Calculated properties

alpha-quartz SiO2 (P3221), interstitial Li atom complexed with a Ga-for-Si substitution (Li_i–Ga_Si), charge -1, spin 1/2, about C1 symmetry, nucleus: O with 2 Si at 1.60 to 1.61 Å, 3.35 Å from the atom with the most spin
functional: r2SCAN on HSE06 geometries
remark: this charge is never the stable one
¹⁷O quadrupole coupling constant: -5.40 MHz
net spin within the atom's Voronoi cell: 0.048 electrons

diamond(100)-(2×1), with one H on each dimer atom, after replacing 1.0 H per nm² by Br, reaction H(surface) + HBr(g) → Br(surface) + H2(g), in-plane supercell area: 1.01 nm2
functional: rev-vdW-DF2//r2SCAN+rVV10
remark: r2SCAN+rVV10 missed its lab check on metals
ΔEr averaged over coverage from 0 to this value: 0.48 eV

O vacancy near the interface of SiO2 on the polar faces of 4H-SiC, 3.1 Å into the amorphous SiO2 from interface 1, the Si face, (0001), of 4H-SiC against SiO2, total charge 0, reaction: Si-Si + a free H atom → Si• + H-Si, or a bridge of H
functional: r2SCAN+rVV10
remark: one path at one site in one model; not checked against measurements
backward barrier: 1.93 eV

a-InGaO (In:Ga = 2:1), O atom (bonded to 3 In and 1 Ga; 2.90 Å from the defect) at an O vacancy holding one H (charge -1; as H on metal; the missing O was bonded to 2 In and 2 Ga; nearest metals In at 1.9 Å, Ga at 2.1 Å, In at 2.2 Å, Ga at 2.3 Å and Ga at 3.4 Å)
functional: r2SCAN
remark: such values missed their lab check; a learned potential made the glass; it may ionize in a larger cell; metals trap two of the electrons, and in HSE06 such forms are almost never as stable as charge +1; includes a lasting rearrangement of the glass
NQCC C_Q for ¹⁷O: -2.90 MHz
EFG tensor asymmetry: 0.45

In-Ga-Zn oxide (amorphous, 1:2:1 metal atomic ratio), O atom (bonded to 1 In and 2 Ga; 3.73 Å from the defect) at an O vacancy (charge +2; the missing O was bonded to 1 In and 2 Ga; nearest metals Ga at 2.1 Å, Ga at 2.3 Å, In at 3.2 Å, In at 3.4 Å and Ga at 3.5 Å)
functional: LAK on r2SCAN geometries
remark: such values missed their lab check; a learned potential made the glass; the structure isn't a minimum in HSE06; includes a lasting rearrangement of the glass
NQCC C_Q for ¹⁷O: 4.42 MHz

(0001) surface of LaF3, ligand transfer F* + GeCl4 → Cl* + GeFCl3, which hands Cl to a top La atom (originally bonded to 9 F), in-plane supercell area: 1.33 nm2
functional: r2SCAN+rVV10
remark: this method missed its lab check on barriers; other bonds change too; the saddle may be that of another motion
intrinsic activation energy (relative to the adsorbed reactant): 0.66 eV
transition state energy with respect to the separated reactants: -0.04 eV
ETS − E_intermediate for the reverse step: 1.00 eV
overall activation energy with desorption included, taken as the largest climb from any state to a later one: 0.96 eV

cubic BN (F-43m), primary knock-on boron atom, [-1 -0.72 0.65] recoil in a 184-atom cell at 0 K, 4-fold N coordination, launched 11° from the vector to a bonded neighbour, initial line of flight passing 0.3 Å from the N atom 1.5 Å ahead
functional: r2SCAN molecular dynamics
remark: not checked against measurements
excess energy of the relaxed damaged cell over the undamaged cell following a recoil of 35.7 eV: 14.59 eV

the gas-phase addition OsO4 + N2H4 → OsO3(NH2NH)(OH)
functional: transition-state theory with Eckart tunneling on PBE0-D3(BJ)//ωB97X-D3(BJ)
remark: not checked against measurements; part of the path wasn't followed, so the barrier may be higher; may be far slower at low pressure
decadic logarithm of the reaction rate constant in cm³ per molecule per second at 100 °C in the high-pressure limit: -25.7
decadic logarithm of the reaction rate constant in cm³ per molecule per second at 200 °C in the high-pressure limit: -23.2
decadic logarithm of the reaction rate constant in cm³ per molecule per second at 300 °C in the high-pressure limit: -21.5
decadic logarithm of the reaction rate constant in cm³ per molecule per second at 400 °C in the high-pressure limit: -20.3